First-principles data

crystal	symmetry	case	method	remark	highest optical phonon frequency at Γ [cm-1]
BiN2F5	Immm	-	HSE06+D3(BJ)	without LO-TO splitting	2481
Cd2Zn2Se3Te	Pm	[001], [010] shear strain component = +2.25%	PET-OMAD-S (machine-learned potential)	without LO-TO splitting	208
Ba2InO3Cl	P4/nmm	-	PBEsol	without LO-TO splitting	567
Cd5Se3Te2	Imm2	+1.6% biaxial strain in the (010) plane	PET-OMAD-S+D3(BJ) (machine-learned potential)	without LO-TO splitting	195
Sc2CF2	R-3m	-	vdW-DF2	without LO-TO splitting	630
chalcopyrite ZnSiN2	-	-2% (110) biaxial strain	PBEsol	without LO-TO splitting	909
K2NiF4-type Ca2SiO4	-	+2% (100) biaxial strain, out-of-plane dimension fixed	rigid-ion Morse (force field)	without LO-TO splitting	821
Ba2Y2Ag2SeS5	Cm	same cell size and shape as Ba2La2Ag2SeS5	r²SCAN	without LO-TO splitting	254
Mo2IrSi3	P4/mmm	-	HSE06	without LO-TO splitting	383
BaCu2Al	R-3m	+2.25% uniaxial deformation along [0001]	PET-MAD-S 1.6 (machine-learned potential)	without LO-TO splitting	307
Y3HfCu2	P4/mmm	-	PBEsol	without LO-TO splitting	158
Na2Rh	Fm-3m	-	PBEsol	doubtful; without LO-TO splitting	166
Sr4Te3	R-3m	1.5 GPa	PBEsol	without LO-TO splitting	157
Cs2LiTlCl6	Fm-3m	+1.5% (001) biaxial strain	r²SCAN	without LO-TO splitting	260
Mg2Y2ZnAu3	I4mm	-	PBEsol	without LO-TO splitting	238
HfTiGe2C4	P3m1	-	PET-MAD-S 1.6+D3(BJ) (machine-learned potential)	without LO-TO splitting	750